Crystal	Space group	Method	Result
orthorhombic CuNiPtSc	Pmmm	r2SCAN meta-GGA	Pt–Cu nearest-neighbor distance 2.67 Å; Sc–Ni nearest-neighbor distance 2.67 Å
Sr2TiPd3Sb4	P-4m2	r2SCAN meta-GGA	n(Sb 5p) per atom summed over filled states 3.8; occupied Sb 5p band center relative to the Fermi level -3.31 eV
orthorhombic InS₃Sc	Cmc2₁	r²SCAN+rVV10	DOS effective mass m*_DOS (holes) 0.96 m0; N_v at 300 K 2.4e+19 cm^-3; energy offset between the first and second valence bands 0.25 eV
MnV2Se4	C2/m	r2SCAN meta-GGA	electron effective mass m_e* at 4° from c 2.6 m0; electron effective mass m_e* along the b direction 5.5 m0; effective mass of electrons at an angle of 4° to the normal of the (100) plane 9.5 m0
CaCuScS3	P21/m	r2SCAN meta-GGA	46 component of the elastic stiffness tensor in Voigt notation 2.8 GPa
monoclinic BaVO(H₂PO₄)(PO₄)·H₂O	P2₁/c	r²SCAN+U	formation enthalpy -2.24 eV atom⁻¹
Sm2SCl4	C2/c	r2SCAN meta-GGA	n(Sm 5d) per atom summed over filled states 1.6; n(S 3p) per atom summed over filled states 4.7; S 3p-band center vs. VBM (occupied states) -0.91 eV; n(Cl 3p) per atom summed over filled states 5.4; Cl 3p-band center vs. VBM (occupied states) -2.35 eV
orthorhombic BaPdZn₃	Cmcm	r2SCAN meta-GGA	K_0 52 GPa
Ni2InGe	P21/m	r2SCAN meta-GGA	ρλ along the worst axis 15.6 ×10⁻¹⁶ Ω m²
tetragonal AgCu₄Mg₅	P4/mmm	r2SCAN meta-GGA	K_0 76 GPa
triclinic Au₂Rb₂S₄Sn	P1̄	r²SCAN+rVV10	average Bader volume of Rb 27.5 Å^3; average Bader volume of Au 29.9 Å^3; average Bader volume of Sn 17.6 Å^3; average Bader volume of S 30.4 Å^3
monoclinic O₈P₂V₃	P2₁/c	r²SCAN+U	average electron effective mass 0.58 m0
monoclinic Fe₈O₁₂Si	P2₁/m	HSE06 hybrid DFT	calculated energy gap 1.46 eV
orthorhombic Cu₄Ge₄Ti₃	Immm	HSE06 hybrid DFT	calculated energy gap 0.00 eV
orthorhombic Au₄Cu₈Ga	Pmm2	r2SCAN meta-GGA	ρλ along the worst axis 17.0 ×10⁻¹⁶ Ω m²
orthorhombic FeNbPtRu	Pmmm	r2SCAN meta-GGA	Fermi-level DOS including spin-orbit effects 0.48 per eV per atom; E_coh with spin-orbit coupling 5.92 eV atom⁻¹